formula & symmetry & theory & result \\
\hline
HfMg2BiO6 & R3, rhombohedral & r2SCAN shifted to the HSE06 gap & refractive index at 589 nm (across c) 2.44; refractive index at 589 nm (along c) 2.31 \\
CuRbCsAs & P21/m, monoclinic & r2SCAN+rVV10 shifted to the HSE06 gap & refractive index at long wavelengths 2.49; electronic permittivity 6.18; refractive index at 589 nm 2.92; birefringence at long wavelengths 0.261; birefringence at 589 nm 0.686; onset of direct absorption at 1 per μm 1.76 eV \\